[GGA-PBE] SnPb2SiCGe3(010) (Amm2, orthorhombic), thickness t = 12.4 Å (remark: doubtful: it includes the strain energy of another functional's geometry): surface energy γ = 0.71 J m-2
[r²SCAN] monoclinic InGaO3(001) (C2/m, monoclinic), thickness t = 11.9 Å: electron affinity = 5.88 eV
[MACE-MPA-0 (machine-learned potential)] AlInGa2Cu2O8 (Pm, monoclinic): Hill-averaged shear modulus GH = 41.21 GPa, E_VRH = 113.9 GPa, ω_max(Γ) of the simulation cell = 651.6 cm^-1, alloy formation enthalpy from the R3m parent compounds InGaCuO4 and AlGaCuO4 = -2.695 meV atom⁻¹, νH = 0.382, longitudinal sound speed in the polycrystalline material = 6.167 km s⁻¹
[GGA-PBEsol] KAuS (Cmcm, orthorhombic), neutral Au_i, cell size N_atoms = 24: calculated largest Eg near the Fermi energy = 1.321 eV, calculated energy gap between occupied and unoccupied states = 0.000 eV
[HSE06@PBE] In4Te2SeS (Pm, monoclinic), two-dimensional crystal, 2-layer stack (remark: doubtful): electron affinity = 4.14 eV
[HSE03] MgCdCl4, neutral Cd vacancy in a sheet, 24-atom cell: E_vac − E_VBM = 8.29 eV
[LDA] MoWSi4(100) (Cmmm, orthorhombic), thickness t = 4.5 Å: workfunction = 4.50 eV
[HSEsol] Zr2N2ClBr, Bi_Zr (site 1 of 2) in a sheet, 1 in every 8 substituted: calculated largest Eg near the Fermi energy = 2.159 eV, calculated energy gap between occupied and unoccupied states = 0.442 eV, largest single-site spin moment (m_max) = 0.121 μB
[AM05] TaNbN (P3m1), (11-20) surface, 4.6 Å film (remark: doubtful: it includes the strain energy of another functional's geometry): surface energy γ = 3.03 J m-2
[PET-OMat-S (machine-learned potential)] 6H-ZnS, Cu_Zn (site 2 of 3), 1 in every 18 substituted: substitutional energy = 1.53 eV
[WC] InAl2Sb3(100) (I-4m2, tetragonal), thickness t = 11.1 Å: electron affinity = 4.20 eV
[WC] B2 RuSi(110), thickness t = 12.5 Å: density of states N(E) averaged over approximately EF ± 0.2 eV = 0.315 states/eV per atom
[GGA-PBE] TaSiC2(11-20) (P3m1, trigonal), thickness t = 6.4 Å: density of states N(E) averaged over approximately EF ± 0.2 eV = 0.280 states/eV per atom
[LDA] BaTiO3 (Pm-3m): calculated band gap = 1.83 eV [observed: band gap = 3.41 eV (thermal gap from high-temperature equilibrium conductivity (above 600 C), conductivity minimum vs PO2)]
[r2SCAN+D3(BJ)] BiSbSeTe2 (R3m, rhombohedral): me* = 0.17 m_0
[r²SCAN] Y2CaSe4 (Fd-3m, cubic): me* = 0.51 m_0